Within DFT-r2SCAN, Al on Ga's site with added H near the interface of amorphous Al2O3 on β-Ga2O3(-201) (7.0 Å into the β-Ga2O3 from interface 1) (remark: one site in one model; shallow levels aren't counted; its depth differs with its charge) is found to have a stable charge across the gap of β-Ga2O3 of 1 e.